Calculated properties

TiIr$_{6}$Zn$_{5}$ (Immm); r²SCAN; interband ε2 (3 eV): 19; interband ε2 (5 eV): 7.2
Al$_{3}$Te$_{3}$I (Pnma); r²SCAN+rVV10; elastic constant (C11): 27.6 GPa; elastic constant (C12): 9.2 GPa; elastic constant (C13): 10.6 GPa; elastic constant (C22): 65.0 GPa; elastic constant (C23): 6.6 GPa; elastic constant (C33): 22.1 GPa
PTe$_{2}$O$_{7}$ (Pca2$_{1}$); r²SCAN; nearest neighbours (P–O): 1.53 Å; nearest neighbours (Te–O): 1.89 Å
KCoTeO$_{6}$ (P312); r²SCAN+U shifted to the HSE06 gap; calculated onset above band gap: 0.00 eV; onset of direct absorption at 10 per μm: 2.63 eV; direct absorption at 589 nm: 0.00 per μm; efficiency of an ideal solar cell 0.5 μm thick by direct absorption: 18.9 %
Cs$_{2}$CeInBr$_{6}$ (Pmmn); r²SCAN+U; electrons per atom (filled shells, Cs 5p): 6.0; band centre from the valence band top (filled shells, Cs 5p): -8.32 eV; electrons per atom (filled shells, Ce 5d): 1.7; electrons per atom (filled shells, Ce 4f): 1.2; band centre from the valence band top (filled shells, Ce 4f): -0.14 eV; electrons per atom (filled shells, In 5s): 1.9
TmRuB$_{2}$ (Pnma); r²SCAN; elastic constant (C11): 347 GPa; elastic constant (C12): 84.4 GPa; elastic constant (C13): 132 GPa; elastic constant (C22): 402 GPa; elastic constant (C23): 151 GPa; elastic constant (C33): 348 GPa
TaSb (P4/nmm); r²SCAN+rVV10; mean Bader charge (Ta): 0.63 e; mean Bader charge (Sb): -0.63 e
HfZnAl$_{4}$ (Cmmm); r²SCAN; quadrupole coupling size (Zn): 16.9 MHz; highest NQR line (Zn): 5.04 MHz
Y$_{3}$NbPd$_{12}$ (P4/mmm); r²SCAN; reflectance (450 nm): 54 %; reflectance (550 nm): 50 %; reflectance (633 nm): 55 %; reflectance (650 nm): 56 %
CaInSe$_{2}$ (P4/mmm); r²SCAN+rVV10; mean Bader basin volume (Ca): 13.7 Å³; mean Bader basin volume (In): 21.2 Å³; mean Bader basin volume (Se): 33.4 Å³
Pt$_{6}$Zn$_{5}$Ga (Immm); r²SCAN; interband ε2 (3 eV): 10; interband ε2 (5 eV): 6.3
CsInSiO$_{4}$ (Imm2); r²SCAN; energy of formation: -2.37 eV/atom
LaSc$_{3}$ (Imm2); r²SCAN; states at the Fermi level: 1.45 per eV per atom
PtSeS (P2$_{1}$/m); r²SCAN+rVV10; elastic constant (C44): 65.8 GPa; elastic constant (C55): 22.8 GPa; elastic constant (C66): 22.8 GPa; elastic constant (C15): 0.4 GPa; elastic constant (C25): -14.9 GPa; elastic constant (C35): 14.0 GPa
La$_{4}$NiFe$_{3}$O$_{12}$ (P-1); r²SCAN+U; elastic constant (C24): 9.4 GPa; elastic constant (C25): 3.2 GPa; elastic constant (C26): 1.2 GPa; elastic constant (C34): 3.7 GPa; elastic constant (C35): -9.0 GPa; elastic constant (C36): -0.2 GPa
La$_{4}$CrOS$_{6}$ (Cm); r²SCAN; hole mass (at 18° from c): 1.6 m_e; hole mass (along b): 2.0 m_e; hole mass (at 18° from the normal to the bc plane): 9.1 m_e
Cm(CO3)F (P-62m); r²SCAN; energy above hull: 0.0 meV/atom; cohesive energy: 6.24 eV/atom; density: 7.68 g/cm³; net moment: 0.00 μB per formula unit; formation energy with spin-orbit coupling: -2.753 eV/atom
KLiNpCl$_{5}$ (C2/c); r²SCAN+rVV10; energy above hull: 85 meV/atom; cohesive energy: 4.06 eV/atom; density: 3.27 g/cm³; formation energy with spin-orbit coupling: -2.275 eV/atom
CaCu$_{3}$Al$_{2}$ (Cmmm); r²SCAN; reflectance (450 nm): 49 %; reflectance (550 nm): 54 %; reflectance (633 nm): 60 %; reflectance (650 nm): 62 %
CmHPo (P-6m2); r²SCAN; mean Bader basin volume (Cm): 20.5 Å³; mean Bader basin volume (H): 8.6 Å³; mean Bader basin volume (Po): 36.7 Å³
Sr$_{2}$P$_{3}$ (Pnna); r²SCAN; energy of formation: -0.96 eV/atom
Tl2Y2UTe6 (#12); r²SCAN+rVV10; largest spin moment within a sphere: 2.18 μB
Y$_{3}$Pt$_{7}$Au$_{2}$ (R-3m); r²SCAN; electrons per atom (filled shells, Y 4d): 2.0; band centre from the Fermi level (filled shells, Y 4d): -3.19 eV; electrons per atom (filled shells, Pt 5d): 9.0; band centre from the Fermi level (filled shells, Pt 5d): -3.46 eV; electrons per atom (filled shells, Au 5d): 9.6; band centre from the Fermi level (filled shells, Au 5d): -4.88 eV
La$_{4}$PtAg$_{2}$In (R-3m); r²SCAN; states at Fermi level with spin-orbit coupling: 0.70 per eV per atom